Computed values

[HSE06 on r2SCAN geometries] amorphous In-Zn oxide (In:Zn = 5:1), Zn atom (bonded to 4 O; 3.56 Å from the defect) at interstitial H (charge -1; as H on metal; nearest metals In at 1.8 Å, In at 2.2 Å, In at 2.8 Å, In at 3.0 Å and In at 3.3 Å) (remark: such values missed their lab check; a learned potential made the glass; the structure isn't a minimum in HSE06; usually not the lowest form at this charge): C_Q (e²qQ/h) of ⁶⁷Zn = -15.3 MHz
[LAK on r2SCAN geometries] a-InZnO (In:Zn = 1:3), Zn atom (bonded to 5 O; 3.17 Å from the defect) at an O vacancy holding one H (charge +1; as H on metal; the missing O was bonded to 1 In and 3 Zn; nearest metals Zn at 1.7 Å, Zn at 2.2 Å, In at 2.2 Å, Zn at 2.5 Å and Zn at 3.2 Å) (remark: such values missed their lab check; a learned potential made the glass): C_Q (e²qQ/h) of ⁶⁷Zn = 17.2 MHz
[r2SCAN] a-InGaZnO₄, Zn atom (bonded to 4 O and 1 H; to 5 O without the defect; 1.77 Å from the defect) at an O vacancy holding one H (charge -1; as H on metal; the missing O was bonded to 2 In and 1 Zn; nearest metals In at 1.8 Å, In at 1.9 Å, Zn at 2.2 Å, Ga at 2.8 Å and Ga at 3.0 Å) (remark: such values missed their lab check; a learned potential made the glass; the structure isn't a minimum in HSE06; it may ionize in a larger cell; metals trap two of the electrons, and in HSE06 such forms are almost never as stable as charge +1): C_Q (e²qQ/h) of ⁶⁷Zn = 23.0 MHz, η (EFG) = 0.71
[r2SCAN with semicore states] amorphous In-Zn oxide (In:Zn = 1:1), Zn atom (bonded to 4 O at 1.99 to 2.01 Å), defect-free, quenched sample 7 (remark: such values missed their lab check; a learned potential made the glass): C_Q (e²qQ/h) of ⁶⁷Zn = 10.2 MHz
[HSE06 on r2SCAN geometries] a-InZnO (In:Zn = 1:2), Zn atom (neighbours O at 1.88, 1.92, 2.03 and 2.06 Å; nearest metal Zn at 2.82 Å; 2.57 Å from the defect) at interstitial H (charge +1; as a hydroxyl; nearest metals Zn at 2.3 Å, Zn at 2.4 Å, In at 2.5 Å, Zn at 2.5 Å and Zn at 2.6 Å) (remark: such values missed their lab check; a learned potential made the glass): C_Q (e²qQ/h) of ⁶⁷Zn = -29.2 MHz, η (EFG) = 0.26
[HSE06 on r2SCAN geometries] amorphous Ga-Zn oxide (Ga:Zn = 1:1), Zn atom (bonded to 4 O; 3.25 Å from the defect) at interstitial H (charge -1; as H on metal; nearest metals Ga at 1.6 Å, Zn at 2.2 Å, Ga at 2.5 Å, Zn at 2.9 Å and Zn at 3.0 Å) (remark: such values missed their lab check; a learned potential made the glass; usually not the lowest form at this charge): C_Q (e²qQ/h) of ⁶⁷Zn = -33.1 MHz
[r2SCAN with semicore states] amorphous In-Ga-Zn oxide (In:Ga:Zn = 1:1:2), Zn atom (bonded to 4 O at 1.91 to 2.03 Å), defect-free, quenched sample 7 (remark: such values missed their lab check; a learned potential made the glass): C_Q (e²qQ/h) of ⁶⁷Zn = 36.8 MHz
[LAK on r2SCAN geometries] amorphous In-Ga-Zn oxide (In:Ga:Zn = 1:3:6), Zn atom (neighbours O at 1.90, 1.96, 2.03 and 2.06 Å; nearest metal Ga at 2.75 Å; 2.36 Å from the defect) at interstitial H (charge +1; as a hydroxyl; nearest metals Zn at 2.4 Å, Zn at 2.4 Å, Zn at 2.6 Å, Ga at 2.8 Å and Zn at 2.8 Å) (remark: such values missed their lab check; a learned potential made the glass; includes a lasting rearrangement of the glass; the sign means little, as η is near 1): C_Q (e²qQ/h) of ⁶⁷Zn = 23.8 MHz, η (EFG) = 0.92
[HSE06 on r2SCAN geometries] a-GaZnO (Ga:Zn = 1:5), Zn atom (bonded to 3 O; to 4 O without the defect; 3.60 Å from the defect) at an O vacancy (charge +2; the missing O was bonded to 5 Zn; nearest metals Zn at 2.3 Å, Zn at 2.3 Å, Zn at 2.4 Å, Zn at 2.6 Å and Zn at 2.7 Å) (remark: such values missed their lab check; a learned potential made the glass; includes a lasting rearrangement of the glass): C_Q (e²qQ/h) of ⁶⁷Zn = 53.2 MHz
[LAK on r2SCAN geometries] amorphous multicomponent oxide with In, Ga and Zn cations in a mole ratio of 2:1:2, Zn atom (bonded to 4 O at 1.90 to 2.02 Å), non-defective cell, melt-quench realization 5 (remark: such values missed their lab check; a learned potential made the glass): C_Q (e²qQ/h) of ⁶⁷Zn = 16.4 MHz
[LAK on r2SCAN geometries] a-GaZnO (Ga:Zn = 1:2), Zn atom (bonded to 4 O; 3.67 Å from the defect) at an O vacancy (charge +2; the missing O was bonded to 1 Ga and 3 Zn; nearest metals Zn at 2.1 Å, Ga at 2.3 Å, Zn at 2.5 Å, Zn at 2.7 Å and Zn at 2.9 Å) (remark: such values missed their lab check; a learned potential made the glass; includes a lasting rearrangement of the glass): C_Q (e²qQ/h) of ⁶⁷Zn = 48.3 MHz
[r2SCAN] amorphous multicomponent oxide with In, Ga and Zn cations in a mole ratio of 2:1:3, Zn atom (bonded to 4 O; 2.76 Å from the defect) at an O vacancy holding one H (charge -1; as H on metal; the missing O was bonded to 2 In and 2 Zn; nearest metals In at 2.2 Å, In at 2.3 Å, Zn at 2.4 Å, Ga at 2.9 Å and Zn at 3.0 Å) (remark: such values missed their lab check; a learned potential made the glass; it may ionize in a larger cell; metals trap two of the electrons, and in HSE06 such forms are almost never as stable as charge +1): C_Q (e²qQ/h) of ⁶⁷Zn = 16.6 MHz, η (EFG) = 0.57
[r2SCAN] amorphous multicomponent oxide with In, Ga and Zn cations in a mole ratio of 1:4:1, Zn atom (bonded to 4 O; 3.71 Å from the defect) at an O vacancy (charge 0; the missing O was bonded to 1 In, 1 Ga and 1 Zn; nearest metals In at 2.3 Å, Zn at 2.3 Å, Ga at 2.6 Å, Ga at 2.6 Å and Zn at 3.2 Å) (remark: such values missed their lab check; a learned potential made the glass; it may ionize in a larger cell; includes a lasting rearrangement of the glass; the sign means little, as η is near 1): C_Q (e²qQ/h) of ⁶⁷Zn = 22.9 MHz, η (EFG) = 0.92
[r2SCAN] amorphous In-Zn oxide (In:Zn = 1:5), Zn atom (bonded to 4 O; 2.49 Å from the defect) at interstitial H (charge -1; as a hydroxyl; nearest metals Zn at 2.5 Å, Zn at 2.5 Å, Zn at 2.5 Å, Zn at 2.6 Å and Zn at 3.1 Å) (remark: such values missed their lab check; a learned potential made the glass; it may ionize in a larger cell; metals trap two of the electrons, and in HSE06 such forms are almost never as stable as charge +1): C_Q (e²qQ/h) of ⁶⁷Zn = -25.5 MHz, η (EFG) = 0.30
[LAK on r2SCAN geometries] a-GaZnO (Ga:Zn = 2:1), Zn atom (bonded to 4 O at 1.93 to 2.02 Å), non-defective cell, melt-quench realization 3 (remark: such values missed their lab check; a learned potential made the glass): C_Q (e²qQ/h) of ⁶⁷Zn = 24.1 MHz
[r2SCAN] amorphous In-Ga-Zn oxide (In:Ga:Zn = 3:1:2), Zn atom (bonded to 5 O; 3.90 Å from the defect) at an O vacancy with one H 3.3 Å away (charge -1; as H on metal; the missing O was bonded to 3 In and 1 Zn; the metals nearest to the vacant site are In at 1.7 Å, In at 2.1 Å, In at 2.5 Å, In at 2.7 Å and Zn at 3.7 Å) (remark: such values missed their lab check; a learned potential made the glass; it may ionize in a larger cell; metals trap two of the electrons, and in HSE06 such forms are almost never as stable as charge +1): C_Q (e²qQ/h) of ⁶⁷Zn = -23.2 MHz, η (EFG) = 0.35